Calculated properties

We ran harmonic transition-state theory on RPBE//rev-vdW-DF2 on AlI3* → AlI2* + I*, Al/Cu-terminated η2-CuAl(001), axes b < c < a and found that its log10 of the forward rate constant in s⁻¹ (200 °C) is 9.0, its log10 of the forward rate constant in s⁻¹ (300 °C) is 9.7, its log10 of the forward rate constant in s⁻¹ (400 °C) is 10.1, its log10 of the backward rate constant in s⁻¹ (300 °C, per site at unit coverages) is 9.4 and its log10 of the reaction probability per collision from the gas (300 °C) is 0.0.
We ran rev-vdW-DF2//r2SCAN+rVV10 on a neutral Ca atom on Al's site in clean (11-20) AlN (calculated in a cell of 1.07 square nanometers) (remark: r2SCAN+rVV10 missed its lab check; includes a rearrangement of the surface) and found that its segregation energy from the fifth atomic layer to the top atomic layer (negative if favourable) is -2.97 eV, its segregation energy from the fifth atomic layer to the second atomic layer (negative if favourable) is -0.70 eV, its segregation energy from the fifth atomic layer to the third atomic layer (negative if favourable) is -0.27 eV and its segregation energy from the fifth atomic layer to the fourth atomic layer (negative if favourable) is -0.11 eV.
We ran r2SCAN on a Ga atom (bonded to 4 O; 3.96 Å from the defect) at an O vacancy (charge 0; the missing O was bonded to 1 In, 1 Ga and 1 Zn; nearest metals Ga at 1.7 Å, Zn at 1.7 Å, In at 2.9 Å, Ga at 3.1 Å and Ga at 3.2 Å) in a-InGaZnO (In:Ga:Zn = 1:2:1) (remark: not checked against measurements; a learned potential made the glass; includes a lasting rearrangement of the glass; with the core hole its sign may differ) and found that its initial-state Ga 1s binding-energy shift (relative to its element's mean in the defect-free film) is 0.39 eV and its initial-state Ga 1s binding-energy shift (relative to the same atom without the defect) is 0.03 eV.
We ran r2SCAN on an O atom (bonded to 2 Ga and 1 Zn; 3.63 Å from the defect) at interstitial H (charge -1; as a hydroxyl; nearest metals In at 2.3 Å, Zn at 2.3 Å, Zn at 2.6 Å, In at 2.7 Å and In at 2.8 Å) in a-InGaZnO (In:Ga:Zn = 3:1:1) (remark: such values missed their lab check; a learned potential made the glass; it may ionize in a larger cell; metals trap two of the electrons, and in HSE06 such forms are almost never as stable as charge +1) and found that its quadrupole coupling C_Q of ¹⁷O is 3.99 MHz and its field-gradient asymmetry η is 0.29.
When diffusion of the Al self-interstitial along the coincidence interface of RuAl(110) with Ti(0001) (10:18 surface unit cells, twist angle 5.3°, in-plane strain in Ti of -2.2% and -4.2%) is calculated with r2SCAN (remark: this method missed its lab check; an idealized interface; metastable, as the host can rebuild around the defect; a path might leave an antisite behind; may depend on the cell's width), the migration barrier (along [001]) is 2.24 eV and the migration barrier (along [1-10]) is 2.24 eV.
We ran r2SCAN on Re diffusion via vacancies in Al3Ni2 [P-3m1] (substitutional on the Ni site, paired with V_Ni) (remark: not checked against measurements) and found that its solute-vacancy binding energy (positive if they attract) is 0.40 eV.
We ran PBEsol on the band of the Si-O stretch of O bonded to Si and Zr (mixed with the Zr-O stretch of O bonded to Si and Zr; one mode per cell) at the reacting site after the step O-SiMe3* + ZrCl4 → O-ZrCl3* + SiMe3Cl (earlier: SiMe3(NMe2) binds at O-H and loses NMe2 as HNMe2) on alpha-cristobalite SiO2 (101) surface carrying 4.9 × 10¹⁴ single silanols/cm² (cell covering 1.6 square nanometres) (remark: such values missed their lab check in r2SCAN+rVV10; the product may have lower forms) and found that its harmonic wavenumber is 988 cm-1.
We ran HSE06 on r2SCAN geometries on an H atom (neighbours Zn at 1.73 Å (which has 3 O), In at 1.90 Å (4 O); nearest O at 2.63 and 2.94 Å) at an O vacancy with one H 2.3 Å away (charge +1; as H on metal; the missing O was bonded to 1 In, 1 Ga and 1 Zn; the metals nearest to the vacant site are In at 2.1 Å, Zn at 2.4 Å, Ga at 3.3 Å, In at 3.5 Å and Zn at 3.7 Å) in low-density amorphous InGaZnO4 (5.24 g/cm³) (remark: such values missed their lab check, which had only other elements; a learned potential made the glass; includes a lasting rearrangement of the glass) and found that its quadrupole coupling C_Q of ²H is 0.051 MHz and its field-gradient asymmetry η is 0.44.
We ran r2SCAN on a Zn atom (bonded to 4 O; 3.90 Å from the defect) at an O vacancy (charge +2; the missing O was bonded to 2 In and 1 Zn; nearest metals In at 2.4 Å, Zn at 2.6 Å, In at 2.8 Å, In at 3.0 Å and In at 3.1 Å) in amorphous In-Zn-O with In:Zn = 2:1 (remark: such values missed their lab check; a learned potential made the glass; the sign means little, as η is near 1) and found that its quadrupole coupling C_Q of ⁶⁷Zn is 15.3 MHz and its field-gradient asymmetry η is 0.96.
We ran DD-r2SCAN on substitutional Nb on the Hf site neighboring an O-site vacancy (Nb_Hf–V_O) in m-hafnium oxide (ground-state structure at each charge state q) (remark: the supercell may bias an open shell's anisotropy; not checked against measurements) and found that its slope of the formation energy with tensile biaxial strain in the (001) plane (charge 0) is 38 meV/% and its slope of the formation energy with tensile strain under uniaxial stress along [100] (charge 0) is 9 meV/%.
When oxygen-doped wurtzite AlN (6.25% of the anion sites) with 2.08% compensating cation vacancies ((0001)-oriented film, -3% biaxial strain, Al47N45O3 supercell) is calculated with r2SCAN+rVV10, the mean in-plane stress (positive if tensile) is -15.8 GPa.
We ran r2SCAN+rVV10//rev-vdW-DF2 on the surface reaction Si2H6(a) → 2 SiH3(a) on Si-terminated NbSi2 (10-12) precovered with 9.1 Cl per square nanometre (1.53 nm² of surface per periodic cell) (remark: the same calculation in rev-vdW-DF2 missed its lab check on clean surfaces' barriers; the layer has a lower arrangement that the search missed; the surface itself rearranges; counts from the reactant's rearranged layer; the top may be too high, as its layer is in a higher form than the reactant's; the search may have missed a lower arrangement of the layer; may include a further rebuilding of the surface; getting through the layer probably has a higher barrier; only an estimate, as no saddle converged) and found that its energy of the transition state relative to the gas-phase reactant is 1.39 eV.
When substitutional P on the Si site neighboring substitutional Sc on the Si site (P_Si–Sc_Si) in 4H-silicon carbide [P6_3mc] (4H structure, charge state 0, defect point group C1) is calculated with r2SCAN, the mean distance from P to 2 C neighbours (for the defect's P) is 1.778 Å and the net spin moment is 0 μB.
We ran r2SCAN+rVV10 on WCl5 adsorbed on W(110), with half a layer of O in threefold hollows (2×1) (coverage 0.88 per nm², intact) (remark: not checked against measurements; partly dissociated, with a bond stretched by over 18%; at best metastable, as a reacted form is lower in r2SCAN+rVV10) and found that its adsorption energy (negative if bound) is -2.23 eV.
We ran harmonic transition-state theory on RPBE//rev-vdW-DF2 on H2O* → OH* + H* on Mo(321) precovered with 7.2 Cl/nm² (1.11 nm² of surface per periodic cell) and found that its log10 of the forward rate constant in s⁻¹ (200 °C) is 10.2, its log10 of the forward rate constant in s⁻¹ (300 °C) is 10.6, its log10 of the forward rate constant in s⁻¹ (400 °C) is 10.9 and its log10 of the backward rate constant in s⁻¹ (300 °C, per site at unit coverages) is 0.7.
When a Ga atom (with a share of the trapped electrons; neighbours O at 1.96, 2.01, 2.02 and 2.11 Å; nearest metal Ga at 2.45 Å; 3.15 Å from the defect) at interstitial H (charge -1; as a hydroxyl; nearest metals Ga at 2.3 Å, Ga at 2.8 Å, Ga at 2.8 Å, Ga at 2.8 Å and Ga at 3.2 Å) in amorphous In-Ga-O with In:Ga = 1:5 is calculated with HSE06 on r2SCAN geometries (remark: such values missed their lab check; a learned potential made the glass; the structure isn't a minimum in HSE06; metals trap two of the electrons, and in HSE06 such forms are almost never as stable as charge +1), the quadrupole coupling C_Q of ⁷¹Ga is -31.3 MHz and the field-gradient asymmetry η is 0.63.
We ran TASK on interstitial H near the interface of Al2O3 on cation-terminated In0.5Ga0.5As(001) (0.6 Å into the amorphous Al2O3 from interface 1, the upper cation-terminated (001) face of In0.5Ga0.5As against Al2O3, bonded to 1 O at charge +1, bonded to 1 O at charge -1) (remark: one site in one model; includes a wider rearrangement of the stack; the H stays a proton, with its electrons on the stack's own atoms; not converged with the cell's size; the same calculation in HSE06 missed its lab check) and found that its effective correlation energy U (charge 0) is -0.67 eV.
When a single Au adatom at a close-packed step of Rh(100) is calculated with transition-state theory on PBEsol (remark: the same calculation in r2SCAN+rVV10 missed its lab check on barriers), the rate per path of hopping along the step's foot (25 °C) is 220000 s⁻¹, the rate per path of hopping along the step's foot (100 °C) is 5.7e+06 s⁻¹, the rate per path of hopping along the step's foot (250 °C) is 2.4e+08 s⁻¹ and the rate per path of hopping along the step's foot (400 °C) is 1.9e+09 s⁻¹.
We ran B2GP-PLYP-D3(BJ)//ωB97X-D3(BJ) on gaseous CrO2(OH)(OiPr) (name: hydroxo(isopropoxo)dioxochromium) (remark: not checked against measurements; the double hybrid and the other functionals disagree; spin-contaminated; the ion is at best metastable) and found that its adiabatic ionization energy is 13.00 eV.
When gaseous Mo(C2Me2)(CO)5⁺ (doublet, cation of: (2-butyne)pentacarbonylmolybdenum) is calculated with ωB97X-D3(BJ), the zero-point energy is 3.484 eV.
When the reaction Ru(CH2CHCH2)2(cod)* → Ru(CH2CHCH2)(cod)* + CH2CHCH2* on Ru(0001) precovered with 10.1 H per nm² (1.59 nm² cell, cod: 1,5-cyclooctadiene) is calculated with rev-vdW-DF2 (remark: this method missed its lab check on clean surfaces' barriers; the search may have missed a lower arrangement of the layer; any barrier to entering the layer is left out), the energy of the transition state relative to the gas-phase reactant is -0.59 eV.
We ran r2SCAN+rVV10 on a free-standing (101) slab of tetragonal (P42/nmc) ZrO2 with 6 cation layers (indexed on a 3.6 × 3.6 × 5.2 Å cell, with 2 H2O taken up on each face, doped with 2 Al for Zr and 1 O vacancy per 45 Å² cell, dopants in the outermost cation layer) (remark: not checked against measurements; includes a lasting rearrangement of the host; sensitive to the arrangement of H) and found that its change on doping in the vacuum-level step (face near the dopants minus far face) is 0.22 eV.
We ran rev-vdW-DF2//r2SCAN+rVV10 on the etch step *AlF2 + *O + HF(g) + HF(g) → *AlF2-F + *O-H + HF(g) (HF splitting its H-F bond over AlF2 and O, with a second HF as the proton's relay) on amorphous Al2O3 with 7.2 F per nm² (at a site with one Al that starts bonded to F at 1.65, F at 1.72, O at 1.79 and O at 1.82 Å, 1.11 nm² cell) (remark: not checked against measurements; a higher saddle may lie on the way; a lower path may exist; one patch of a glass that a learned potential made; one site of one small amorphous model; the barrier may be largely the molecule's release from another site; the surface is metastable, as it has a lower form) and found that its activation barrier (from the adsorbed state) is 0.99 eV, its transition-state energy (relative to the separated reactants) is -0.80 eV and its reverse barrier (from the adsorbed products) is 0.29 eV.
When an O vacancy with added N near the interface of orthorhombic HfO2(100) on amorphous SiO2 (0.7 Å into the orthorhombic HfO2 from interface 1) is calculated with HSE06 (remark: one site in one model; a lower state of another sort isn't counted; not checked against measurements), the binding energy (positive if bound) relative to a free N atom (charge +2 before and after) is 1.99 eV and the binding energy (positive if bound) relative to a free N atom (Fermi level at mid-gap of orthorhombic HfO2) is 2.85 eV.